Computed values

Task: estimate the detailed balance with unit sticking on RPBE//rev-vdW-DF2 result for Ru(0001) with adsorbed NH3 (remark: the same calculation in rev-vdW-DF2 missed its lab check on binding energies).
Answer: lg(k_des/s⁻¹) at T = 200 °C 9.5, lg(k_des/s⁻¹) at T = 300 °C 10.4 and lg(k_des/s⁻¹) at T = 400 °C 11.1

Task: estimate the detailed balance with unit sticking on r2SCAN+rVV10//rev-vdW-DF2 result for SiCl3F adsorbed on Si-terminated C49-TiSi2(021) (axes a < c < b) (remark: the same calculation in rev-vdW-DF2 missed its lab check on binding energies).
Answer: lg(k_des/s⁻¹) at T = 200 °C 13.0, lg(k_des/s⁻¹) at T = 300 °C 13.4 and lg(k_des/s⁻¹) at T = 400 °C 13.7

Task: estimate the detailed balance with unit sticking on r2SCAN+rVV10//rev-vdW-DF2 result for AlH2(CH3) adsorbed on the Al/Ir termination of IrAl(110) (remark: the same calculation in rev-vdW-DF2 missed its lab check on binding energies; a bond is so stretched that an adsorbate may be little more than its pieces).
Answer: lg(k_des/s⁻¹) at T = 200 °C -29.3, lg(k_des/s⁻¹) at T = 300 °C -21.3 and lg(k_des/s⁻¹) at T = 400 °C -15.8

Q: What does detailed balance with unit sticking on r2SCAN+rVV10//rev-vdW-DF2 give for N2O adsorbed on Co(0001) (remark: the same calculation in rev-vdW-DF2 missed its lab check on binding energies; some starts fell apart, so it may be short-lived)?
A: The lg(k_des/s⁻¹) at T = 200 °C is 6.4, the lg(k_des/s⁻¹) at T = 300 °C is 8.2 and the lg(k_des/s⁻¹) at T = 400 °C is 9.3.